Computed values

## CdMg2S2Se (010) surface (Cmc21, No. 36), slab thickness = 3.6 Å
PBEsol results
CBM depth below vacuum: 3.22 eV

## Li2SeI6 (R-3), sheet, 2 layers
HSE06+D3 results
CBM depth below vacuum: 4.37 eV

## NbRuO4 (100) surface (P-421m, No. 113), slab thickness = 9.6 Å
r2SCAN+D3(BJ) results
CBM depth below vacuum: 6.30 eV

## CsBr (cesium bromide) (P63/mmc, No. 194), (10-10) surface, slab thickness = 12.9 Å
MS2 results
CBM depth below vacuum: 0.60 eV

## Bi2CdK4 (11-20) surface (R-3m, No. 166), slab thickness = 15.2 Å
HSE06 results
CBM depth below vacuum: 2.70 eV

## SnGeS2Se2 (Cm, No. 8), free-standing 2D crystal, number of layers: 1
r2SCAN+D3(BJ) results
remark: doubtful
CBM depth below vacuum: 5.42 eV

## magnesium metasilicate post-perovskite (110) surface (Cmcm, No. 63), slab thickness = 10.3 Å
HISS results
CBM depth below vacuum: 1.65 eV

## ZnCdSSe (110) surface (Pmn21, No. 31), slab thickness = 14.0 Å
r2SCAN results
CBM depth below vacuum: 4.11 eV

## AgBO2 (C2/c), (001) surface, 11.4 Å film
r2SCAN results
CBM depth below vacuum: 4.41 eV

## BaHOBr (010) surface (Pnma, No. 62), slab thickness = 8.6 Å
PBEsol results
CBM depth below vacuum: 2.07 eV

## SnSe2, sheet
r2SCAN results
CBM depth below vacuum: 5.24 eV

## ZnMg2Te3 (010) surface (Cc, No. 9), slab thickness = 20.1 Å
MVS results
CBM depth below vacuum: 3.12 eV

## Cd3BeTe4 (100) surface (I-42m, No. 121), slab thickness = 15.7 Å
HSEsol results
CBM depth below vacuum: 4.59 eV

## MgCd2Hg2S5 (I-4m2), (100) surface, 6.2 Å film
HISS+SOC results
CBM depth below vacuum: 3.93 eV

## Cd4NaAs3 (11-20) surface (R-3m, No. 166), slab thickness = 8.9 Å
SOGGA results
CBM depth below vacuum: 4.28 eV

## Ni2Ba3O6 (101) surface (I4/mmm, No. 139), slab thickness = 3.8 Å
HSE06 results
remark: doubtful
CBM depth below vacuum: 4.09 eV

## GaInS2Se (010) surface (Cm, No. 8), slab thickness = 5.7 Å
TM results
CBM depth below vacuum: 4.10 eV

## Sb4SSeTe4 (Cm, No. 8), free-standing 2D crystal, 2-layer
HSE06@PBE results
remark: doubtful
CBM depth below vacuum: 3.89 eV

## GaInSeTe (P3m1, No. 156), free-standing 2D crystal, 2-layer
PBEsol+D3 results
remark: doubtful
CBM depth below vacuum: 5.08 eV

## TiP2O6F2 (P-3, No. 147), free-standing 2D crystal, 2-layer
HSE06+D3 results
CBM depth below vacuum: 4.77 eV

## Ba2HfO4 (I4/mmm), (001) surface, 6.7 Å film
revTPSS results
CBM depth below vacuum: 0.85 eV

## CuI, sheet
HISS results
CBM depth below vacuum: 2.06 eV

## Al3In2P2As3 (100) surface (Imm2, No. 44), slab thickness = 6.1 Å
PBEsol results
CBM depth below vacuum: 4.97 eV

## Bi2Te2Se (100) surface (P21/m, No. 11), slab thickness = 12.3 Å
HSE06 results
CBM depth below vacuum: 4.47 eV

## RaLi2GeSe4 (100) surface (I-42m, No. 121), slab thickness = 3.5 Å
N12-SX results
CBM depth below vacuum: 3.27 eV

## SnHf4S10 (C2/m, No. 12), free-standing 2D crystal, 2-layer
optB88-vdW results
CBM depth below vacuum: 5.54 eV

## VNa3Br6 (100) surface (C2, No. 5), slab thickness = 10.1 Å
r2SCAN+D3(BJ) results
remark: doubtful: the cells may differ in a second way, such as a distortion that only some of them made, so their differences needn't come from the stated change
CBM depth below vacuum: 5.88 eV

## Li2TeCl6 (P-31m), sheet, 1 layer
vdW-DF3-opt1 results
CBM depth below vacuum: 4.47 eV

## ZnCd4S3Se2 (010) surface (Cm, No. 8), slab thickness = 8.2 Å
HSE03 results
CBM depth below vacuum: 3.95 eV

## Sb2SSeI2 (Pm), sheet, 1 layer
r2SCAN+D3(BJ) results
remark: doubtful
CBM depth below vacuum: 4.16 eV

## MgCd2S3 (Immm), (001) surface, 11.3 Å film
r2SCAN+rVV10 results
CBM depth below vacuum: 4.68 eV

## Al4GaP4As (100) surface (Imm2, No. 44), slab thickness = 5.8 Å
N12-SX results
CBM depth below vacuum: 4.92 eV